- MnGeO₅B (P2₁/c): r2SCAN+U mass per unit volume 4.56 g cm⁻³, energy relative to competing phases 101 meV per atom
- hexagonal nickel monotelluride: r2SCAN+rVV10 mass per unit volume 8.52 g cm⁻³, cohesive energy (E_coh) 3.84 eV atom⁻¹, total density of states (TDOS) at E_F 0.623 per eV per atom [measured: density = 8.5 g/cm³ (NiAs type, X-ray density, X-ray powder diffraction), cohesive energy = 660 kJ/mol (heats of formation)]
- ilmenite-type MnNiO₃ (R-3): DFT-r2SCAN mass per unit volume 5.77 g cm⁻³, energy relative to competing phases -54 meV per atom, cohesive energy (E_coh) 5.03 eV atom⁻¹
- BiLa₄O₄I (Cmmm): DFT-r2SCAN mass per unit volume 6.86 g cm⁻³, energy relative to competing phases -54 meV per atom, cohesive energy (E_coh) 6.16 eV atom⁻¹
- Fe₁₁O₁₆ (P-4m2): r2SCAN+U mass per unit volume 4.84 g cm⁻³, energy relative to competing phases 80 meV per atom, total density of states (TDOS) at E_F 0.09 per eV per atom
- FeCsO₂ (Pna2₁): r2SCAN+U mass per unit volume 4.61 g cm⁻³, energy relative to competing phases 92 meV per atom
- barium lithium orthosilicate (P6₃cm): DFT-r2SCAN mass per unit volume 4.03 g cm⁻³, energy relative to competing phases -5 meV per atom, cohesive energy (E_coh) 5.52 eV atom⁻¹
- VFe₄Se₅ (C2/m): r2SCAN+rVV10 mass per unit volume 5.36 g cm⁻³, energy relative to competing phases 207 meV per atom, cohesive energy (E_coh) 4.13 eV atom⁻¹, total density of states (TDOS) at E_F 0.65 per eV per atom
- ScSr₄O₅ (P-1): DFT-r2SCAN mass per unit volume 5.08 g cm⁻³, energy relative to competing phases 121 meV per atom, cohesive energy (E_coh) 5.48 eV atom⁻¹, total density of states (TDOS) at E_F 0.18 per eV per atom
- Zn₃Cu₂O₄ (Pca2₁): DFT-r2SCAN mass per unit volume 5.97 g cm⁻³, energy relative to competing phases 38 meV per atom, cohesive energy (E_coh) 3.84 eV atom⁻¹, total density of states (TDOS) at E_F 0.02 per eV per atom
- aluminium monofluoride (P1): DFT-r2SCAN mass per unit volume 2.98 g cm⁻³, energy relative to competing phases 58 meV per atom, cohesive energy (E_coh) 4.76 eV atom⁻¹, total density of states (TDOS) at E_F 0.11 per eV per atom
- In3B4 (C2/m): DFT-r2SCAN mass per unit volume 5.56 g cm⁻³, cohesive energy (E_coh) 4.51 eV atom⁻¹, total density of states (TDOS) at E_F 0.07 per eV per atom